First-principles data

Q: What does v2-sregTM give for a slab model of the (110) surface of CrRuIrGa intermetallic (≈10-Å-thick layer) (remark: not the ground state)?
A: The net magnetic moment is 0.54 μB per atom.

Q: What does vdW-DF-cx give for a slab model of the (100) surface of Cs$_2$MoOF$_5$ (around 10 Å thick, {110} surface in the parent cubic setting, substitutional Cl on the outermost F sites)?
A: The net magnetic moment is 0.11 μB per atom.

Task: estimate the DFT (PBEsol) result for L12 DyAl$_3$.
Answer: net magnetic moment 1.17 μB per atom

Q: What does HSE06 hybrid DFT give for a (0001) film of VSn2 (about 7 Å thick, with Ge for the outermost Sn) (remark: doubtful: the run may have ended in a false, metastable or unconverged electronic or spin state)?
A: The net magnetic moment is 0.96 μB per atom.

Q: What does DFT (PBEsol) give for the (0001) face of iron (Fe) (space group R-3m, no. 166) (7.7 Å thick film)?
A: The net magnetic moment is 0.46 μB per atom.

Task: estimate the DFT (PBEsol) result for the (010) surface of CuMoO4-III (space group P-1) (9.7 Å film) (remark: not the ground state; doubtful: two programs disagree under PBEsol).
Answer: net magnetic moment 0.17 μB per atom

Q: What does HSE06 hybrid DFT give for a slab model of the (100) surface of RuRh$_8$ intermetallic (around 8 Å thick, {110} surface in the parent cubic setting, substitutional Co on the outermost Rh sites)?
A: The net magnetic moment is 1.09 μB per atom.

Q: What does mBEEF give for the (010) surface of Cr2CoC (space group Pnma) (9.7 Å film) (remark: doubtful)?
A: The net magnetic moment is 0.35 μB per atom.

Q: What does r2SCAN+D3(BJ)-ATM give for the (001) surface of Al2VO5 (space group Cmcm) (9.6 Å film)?
A: The net magnetic moment is 0.12 μB per atom.

Task: estimate the r2SCAN+rVV10 result for HfIrCoIn intermetallic (space group Imm2, no. 44).
Answer: net magnetic moment 0.26 μB per atom

Task: estimate the HSE06 hybrid DFT result for the (010) face of double perovskite lanthanum cobalt manganite (space group P2$_1$/c, no. 14) (5.4 Å thick film).
Answer: net magnetic moment 0.60 μB per atom

Task: estimate the rVV10 result for a 2D slab of nickel perrhenate (NiRe$_2$O$_8$) (space group P-3m1, no. 164) (thickness 1 layer).
Answer: net magnetic moment 0.18 μB per atom

Task: estimate the DFT (PBEsol) result for Ni$_{12}$In$_2$AlGa intermetallic (space group I4/mmm, no. 139).
Answer: net magnetic moment 0.17 μB per atom

Task: estimate the HSE06 hybrid DFT result for a 2D slab of chromium sulfide chloride (CrSCl) (space group Pmmn, no. 59) (2 monolayers).
Answer: net magnetic moment 1.00 μB per atom

Task: estimate the PBEsol+D3(BJ)-ATM result for U2N2Te (space group I4/mmm).
Answer: net magnetic moment 0.79 μB per atom

Task: estimate the MGGAC result for the (110) surface of Sc3HfCu2 (space group P4mm) (4.5 Å film).
Answer: net magnetic moment 0.13 μB per atom

Q: What does HSE06 hybrid DFT give for the (110) surface of Co5Si (space group P4/mmm) (5.4 Å film) (remark: doubtful: the cells may be in different spin or electronic states, so their differences needn't come from the stated change)?
A: The net magnetic moment is 1.48 μB per atom.

Q: What does r2SCAN meta-GGA give for the (100) face of barium vanadium nickel phosphide (BaVNiP$_2$) (space group I-4m2, no. 119) (3.9 Å thick film)?
A: The net magnetic moment is 0.20 μB per atom.

Q: What does DFT (PBEsol) give for a slab model of the (001) surface of Mn$_4$Al$_3$ intermetallic (around 10 Å thick, {100} surface in the parent cubic setting, substitutional In on the outermost Al sites)?
A: The net magnetic moment is 0.16 μB per atom.

Task: estimate the HSEsol result for a 2D slab of manganese iron sulfide (MnFeS$_2$) (space group P-4m2, no. 115) (2 monolayers).
Answer: net magnetic moment 1.75 μB per atom

Task: estimate the DFT (PBEsol) result for the (010) face of nickel metavanadate (NiV$_2$O$_6$) (space group Amm2, no. 38) (10.7 Å thick film).
Answer: net magnetic moment 0.22 μB per atom

Q: What does DFT (PBEsol) give for the (100) face of EuCuOSe (space group P4/nmm, no. 129) (3.9 Å thick film)?
A: The net magnetic moment is 1.58 μB per atom.

Q: What does DFT (PBEsol) give for a (010) film of HfCo6Zn5 (about 12 Å thick ({110} on the underlying cubic axes), with Hg for the outermost Zn)?
A: The net magnetic moment is 0.33 μB per atom.

Q: What does DFT (PBEsol) give for the (10-10) face of zinc rhodium fluoride (ZnRhF$_6$) (space group R-3, no. 148) (4.3 Å thick film)?
A: The net magnetic moment is 0.12 μB per atom.

Q: What does DFT (PBEsol) give for RhPtNi$_2$ intermetallic (space group P4mm, no. 99) (remark: doubtful)?
A: The net magnetic moment is 0.35 μB per atom.

Q: What does HSE06 hybrid DFT give for the (100) surface of TbAg2Si2 (space group I4/mmm) (4.1 Å film)?
A: The net magnetic moment is 1.21 μB per atom.

Q: What does HSE03 give for YMo$_2$W$_2$Cu$_3$O$_{12}$ (space group C2/m, no. 12)?
A: The net magnetic moment is 0.23 μB per atom.

Q: What does HSE06 hybrid DFT give for the (100) face of Co$_2$NiCu intermetallic (space group I-4m2, no. 119) (7.0 Å thick film)?
A: The net magnetic moment is 1.15 μB per atom.

Task: estimate the HSE03 result for the (10-10) face of Ta$_2$Fe$_3$Co intermetallic (space group P6$_3$/mmc, no. 194) (4.1 Å thick film).
Answer: net magnetic moment 1.63 μB per atom

Q: What does HSE06 hybrid DFT give for the (110) surface of FeCo5 (space group P4/mmm) (5.2 Å film) (remark: doubtful: the cells may be in different spin or electronic states, so their differences needn't come from the stated change)?
A: The net magnetic moment is 2.08 μB per atom.

Task: estimate the r2SCAN-L result for hcp nickel (space group P6$_3$/mmc, no. 194).
Answer: net magnetic moment 0.60 μB per atom
Measurements on Ni (Fm-3m) find a saturation moment per atom of 0.606 μB (at absolute zero).

Q: What does DFT (PBEsol) give for the (010) face of trivanadium tetrasulfide (V$_3$S$_4$) (space group C2/m, no. 12) (7.9 Å thick film) (remark: not the ground state)?
A: The net magnetic moment is 0.40 μB per atom.